Calculated properties

SbFeSe₃ (R3) was studied in PBEsol, where its largest spin moment on one atom equals 2.660 μB.

the gallium aluminum arsenide GaAl₂As₃ (I-4m2) (+1% (001) biaxial strain) was studied in HSE06@PBE, where its calculated band gap equals 1.6 eV.

NiSbS3 (C2/m) was studied in PBE, where its density of states within about 0.2 eV of the Fermi level equals 0.464 states/eV per atom.

Within PBE, the In-Sn compound In₃Sn (Cmmm) (+0.75% (010) biaxial strain) is found to have a lattice constant a of 7.268 Å, a lattice constant b of 9.007 Å, a lattice constant c of 3.404 Å, a density of 6.902 g/cm³, a mean distance to the nearest neighbour of 3.357 Å and a shortest distance from In to its first shell of neighbours of 3.357 Å.

Ba2Pd4PAs3 (P4mm) (+2% biaxial strain in the (110) plane) was studied in PET-OMat-S (machine-learned potential), where its volume equals 23 Å³ per atom.

ordered Sn₀.₂₅Si₀.₂₅Ge₀.₅ (P3m1) (uniaxial strain ∥ [1-100]: +3%) was studied in HSE06 (remark: doubtful: the step to a band edge, which was taken from another method's bands, may not hold here), where its calculated band gap equals 0.0 eV.

ordered Hg₀.₅Mg₀.₅S (P3m1) (+2% [0001] uniaxial strain, lateral dimensions fixed) was studied in AM05, where its calculated smallest direct gap equals 0.691 eV.

Within LDA, InGa3Se3S (P3m1) (remark: doubtful: it includes the strain energy of another functional's geometry) is found to have a formation energy of -0.5 eV per atom.

InGaSeTe (Cm) was studied in PBEsol, where its formation energy equals -0.3 eV per atom.

the gold cadmium zirconium selenide Au₆CdZrSe₆ (R3) was studied in PBE, where its hole mass (harmonic mean over directions) equals 0.759 m_e, its shear modulus (Hill average) equals 8.72 GPa, its Young's modulus (Hill average) equals 23.07 GPa, its elastic constant C11 equals 25.55 GPa and its elastic constant C12 equals 14.40 GPa.

Within PET-OMAD-S+D3(BJ) (machine-learned potential), ordered Cd₀.₂Mg₀.₈S₀.₈Te₀.₂ (R3m) (+1% (0001) biaxial strain) is found to have a volume of 24 Å³ per atom.

EuAl₂Ge₂O₈ (P-3) was studied in PBE+U, where its magnetic moment equals 0.5 μB per atom.

Sn₅C₃Ge₂ (P3m1) was studied in RPBE, where its density of states within about 0.2 eV of the Fermi level equals 0.220 states/eV per atom.

Within MACE-MPA-0 (machine-learned potential), the cadmium platinum selenide CdPtSe₂ (P-3m1) (remark: doubtful: it relaxed to a cell whose proportions differ from the given one's by over 8%) is found to have a formation energy of -0.2 eV per atom.

the gallium aluminum tin oxide Ga₂Al₂SnO₈ (C2/m) (uniaxial strain ∥ [001]: +1%) was studied in mBJ, where its electron effective mass equals 0.43 electron masses.

Within PET-OMat-S (machine-learned potential), the Fe-Ni-Sn compound Fe₂NiSn (Ama2) (remark: without LO-TO splitting) is found to have a highest zone-center phonon of 267 cm⁻¹.